DFT results

GaP (P63mc), extrinsic stacking fault on (0001); r2SCAN meta-GGA; dilatation normal to the fault plane: -0.05 Å; electron potential energy discontinuity at the fault, positive if higher on the cation-face side: 0.011 eV
WS2⁻ formation by electron attachment to gas-phase WS3 with loss of a neutral sulfur atom; PBE0-D3(BJ)//ωB97X-D3(BJ) (remark: not checked against measurements); thermodynamic threshold energy at 0 K: 2.22 eV
(0001)-oriented β-Si3N4 covered by NH2 and NH species at respective areal densities of 6.0 and 6.0 per nm², etch step (*N)2(*NH)SnF + HF(g) → (*N)2SnF2···*NH2 (HF adding across the Sn-N back bond (to *NH); Sn in place of the reacting Si atom), 1.50 nm² surface cell; HSE06-D3(BJ)//r2SCAN+rVV10 with a ωB97M-V cluster correction (remark: r2SCAN+rVV10 missed its lab check on barriers; the saddle may be that of another motion); activation energy from the adsorbed state: 0.79 eV; E(TS) − E(separated reactants): 0.05 eV; reverse barrier: 1.18 eV
freestanding HfO2 membrane with (110) faces and 12 cation layers, derived from the tetragonal P42/nmc polymorph, orientation given in the axes of a 3.6 × 3.6 × 5.2 Å cell, both faces clean; r2SCAN+rVV10 (remark: not checked against measurements; it may have no barrier to the lower form; only metastable); longitudinal surface stress along the 5.04 Å edge of the surface cell (negative if compressive): 2.57 N/m; diagonal component of the surface stress tensor perpendicular to the 5.04 Å lattice vector (tension taken as positive): 8.62 N/m; shear surface stress abs(f12) (axis 1 along the 5.04 Å lattice vector): 0.04 N/m
α-quartz O2Si, point defect Pd_Si, total spin moment of 2 μB in the 0 charge state and 1 μB in the -1 charge state, with a metastable structure in the -1 charge state; r2SCAN + one-dimensional multiphonon theory with HSE06 coupling (remark: the spin is unsure; a lower state was found; from an extrapolated curve; other routes probably dominate; such values missed their lab check badly, and real capture can be far faster); direct nonradiative multiphonon hole capture cross section at T = 300 K, initial charge state -1: 9.1e-19 cm²
the reaction RuF2* + H* → RuF* + HF* on Ru(0001); RPBE//rev-vdW-DF2 (remark: this method puts whole depositions too far uphill); reaction energy at infinite separation of the adsorbed species: 0.19 eV
amorphous InGaZnO4 of low density (4.75 g/cm³), Zn atom (with a share of the trapped electrons; neighbours O at 1.96, 2.05 and 2.05 Å; nearest metal In at 2.70 Å; 3.64 Å from the defect) at interstitial H (charge -1; as a hydroxyl; nearest metals Zn at 2.5 Å, In at 2.9 Å, Ga at 3.3 Å, Ga at 3.4 Å and Zn at 3.6 Å); r2SCAN ΔSCF (remark: not checked against measurements; a learned potential made the glass; it may ionize in a larger cell; metals trap two of the electrons, and in HSE06 such forms are almost never as stable as charge +1; without the cell's charged background, about 0.2 eV higher per unit of positive charge); zinc 2p core-level binding energy minus its mean value in the film without defects: -0.26 eV
wurtzite AlN co-doped with Zn (8.33% of cation sites) and Si (8.33% of cation sites), cell and ions relaxed to zero stress, single Al40Zn4Si4N48 SQS cell; GGA-PBEsol; ε11^S (static, ⊥ c): 8.66; static dielectric constant parallel to c at constant strain, ε∥^S: 10.23
interstitial O at the coincidence interface of NiAl(110) with two sheets of graphene, most stable site, one solute atom per 1.04 nm², matched at 9:20 surface cells, rotated by 30°, graphene strained by 0.8% and -1.2%; r2SCAN+rVV10 (remark: an idealized interface, with no sites tried inside the graphene); closest O-Al separation at the solute atom: 1.80 Å; closest O-Ni separation at the solute atom: 1.95 Å; atoms-in-molecules (AIM) charge of the O solute atom: -1.58 e; Voronoi volume VV of solute O: 13.1 Å^3
reaction Mo((CH3)3CN)2* + O* → Mo(CH3C(CH2)(CH3)N)((CH3)3CN)* + OH* on Mo(111); optB88-vdW//rev-vdW-DF2 (remark: the same calculation in rev-vdW-DF2 missed its lab check); ΔE‡ from the separately adsorbed reactants: 1.00 eV
In-Zn-O in the amorphous phase (In:Zn at. ratio 1:5), Zn atom (bonded to 4 O; 3.14 Å from the defect) at interstitial H (charge -1; as H on metal; nearest metals Zn at 1.6 Å, Zn at 1.7 Å, Zn at 2.4 Å, Zn at 2.6 Å and Zn at 3.1 Å); HSE06 on r2SCAN geometries (remark: such values missed their lab check; a learned potential made the glass; usually not the lowest form at this charge); C_Q(⁶⁷Zn): 12.3 MHz
CH3C(CH)(CH2)NH2* → CH3C(C)(CH2)NH2* + H* on the Mo/N-terminated β-Mo2N(001) surface; optB88-vdW//rev-vdW-DF2 (remark: the same calculation in rev-vdW-DF2 missed its lab check); energy barrier for the surface reaction from the adsorbed initial state: 0.38 eV
interstitial Cu at the Σ5 (001) twist grain boundary in diamond-cubic Si, charge 0e, solute coverage 1/1.48 nm⁻²; GGA-PBEsol (remark: not checked against measurements); lowest segregation energy, referenced to an interstitial site in bulk Si (negative values favour segregation): -0.49 eV
polar orthorhombic (Pca21) ZrO2 with Sm on 6.25% of the cation sites and compensating vacancies on 1.56% of the O sites, σ = 0, Zr30Sm2O63 SQS (one configuration), monodomain, direction 1 = longest axis, direction 3 = +P defined from the fluorite structure; GGA-PBEsol (remark: not checked against measurements); piezoelectric modulus d33: -2.9 pm/V; piezoelectric modulus d31: -1.4 pm/V; piezoelectric modulus d32: -3.4 pm/V; piezoelectric modulus d15: -2.9 pm/V; piezoelectric modulus d24: 9.9 pm/V; effective d33,f of a film clamped by its substrate, along c: -4.49 pm/V
In-Ga-Zn oxide (amorphous, 1:3:6 metal atomic ratio), O atom (bonded to 2 In, 1 Ga and 1 Zn; 3.34 Å from the defect) at an O vacancy holding two H (charge +2; as one H on metal and a hydroxyl; the missing O was bonded to 1 In, 1 Ga and 1 Zn; nearest metals Ga at 2.1 Å, Zn at 2.5 Å, In at 2.7 Å, Zn at 3.3 Å and Ga at 3.5 Å); HSE06 on r2SCAN geometries (remark: such values missed their lab check; a learned potential made the glass); ¹⁷O C_Q: 4.70 MHz
glassy Ga2O3, O atom (bonded to 3 Ga at 1.85 to 2.01 Å) (the higher in coupling of 2 such), melt-quench model no. 4, without defects; r2SCAN with semicore states (remark: such values missed their lab check; a learned potential made the glass); ¹⁷O C_Q: 4.39 MHz
Ni_Cu in Cu(100) (site depth 1.8 Å); BEEF-vdW on rescaled rev-vdW-DF2 geometries (remark: the same calculation in rev-vdW-DF2 missed its lab check on pure metals); substitution energy relative to bulk Cu and ferromagnetic bulk Ni: -0.02 eV; segregation energy ΔE_seg referenced to a like site 5.4 Å beneath the surface (negative values favour this site): 0.00 eV
PtScSi (Pnma), r²SCAN geometry, b < a < c setting; PBEsol + Boltzmann transport with a constant mean free path (remark: not checked against measurements); Δρ⊥/ρ0 (orbital, averaged over three axes, Bλ = 100 T·nm): 2.1 %; Δρ⊥/ρ0 (orbital, averaged over three axes, Bλ = 1000 T·nm): 44 %; three-axis-averaged longitudinal orbital magnetoresistance at Bλ = 100 T·nm: 1.3 %; three-axis-averaged longitudinal orbital magnetoresistance at Bλ = 1000 T·nm: 23 %
Al2O3 (amorphous, 7.2 surface F per nm²), Al atom (bonded to 3 Cl, and to F of the surface) of intact adsorbed AlCl3, coverage = 0.90/nm2; r2SCAN ΔSCF on r2SCAN+rVV10 geometries (remark: its lab check passed, but had no case like this; one small patch, and a learned potential made the glass; the surface is metastable, as it has a lower form; a bond of the surface opens); Al 2p3/2 binding energy shift relative to the substrate peak: 0.55 eV; Al 2p3/2 core-level shift excluding final-state screening, relative to the same line of the substrate: 0.40 eV; screening component of the substrate-referenced aluminum 2p3/2 binding-energy shift: 0.15 eV
gas-phase reaction Y(guan)3 → Y(guan)2 + guan, guan: N,N'-diisopropyl-2-dimethylamidoguanidinato; a collision-limit estimate on ωB97M-V//PBE0-D3(BJ) (remark: not checked against measurements; the functionals disagree widely); log10 k∞ (s⁻¹), upper bound, 200 °C: -34.3; log10 k∞ (s⁻¹), upper bound, 300 °C: -24.3; log10 k∞ (s⁻¹), upper bound, 400 °C: -17.3
GaN (space group P6_3mc) doped with 9.2×10²⁰ cm⁻³ of O replacing 2.08% of the N atoms, without spin-orbit coupling, periodic arrangement of neutral dopant atoms, undoped bulk r2SCAN cell dimensions; HSE06 on r2SCAN geometries (remark: not checked against measurements); height of the Fermi level above the conduction band bottom for rigid-band doping of the pure crystal to the same free-electron density: 1.159 eV; electronic density of states at EF from the undoped band structure, rigidly filled with the same number of conduction electrons: 1.6e+21 per eV per cm³
the gas-phase reaction HfCl3(OPh) → HfCl3 + OPh; PBE0-D3(BJ); Hf-O bond distance to the departing ligand in the reactant complex: 1.876 Å; Wiberg-Mayer bond order to the leaving group (total): 1.08; k_rel (relaxed force constant) of the bond undergoing dissociation: 464 N/m; Bader charge of the leaving ligand in the reactant: -0.59 e; electronic bond dissociation energy without fragment relaxation: 485 kJ/mol
hydrogen at the asymmetric Σ75 (3 -4 0)/(2 -11 10) grain boundary with 52.2° misorientation in body-centered cubic tungsten, lowest arrangement found, 2.66 solute atoms per nm²; PBEsol + Landauer transport (remark: the same calculation in r2SCAN missed its lab check on pure metals' clean boundaries); increase in resistance-area product over the clean boundary: 0.015 fΩ m²; resistance-area product: 1.49 fΩ m²; mean electron reflectivity seen from the (3 -4 0) grain: 56.8 %; mean electron reflectivity seen from the (2 -11 10) grain: 57.4 %; Landauer conductance divided by cross-sectional area: 0.3829 ×10¹⁵ S/m²
2H-WSe2 (P63/mmc), N on Se's site next to interstitial H, 2H polytype, at the measured lattice, charge 0, atom: W with 1 N at 2.10 Å and 5 Se at 2.53 Å, 2.1 Å from the defect; PBEsol ΔSCF on r2SCAN geometries (remark: such values missed their lab check, which had only other elements); W 4f binding energy shift with respect to the pristine bulk: 0.11 eV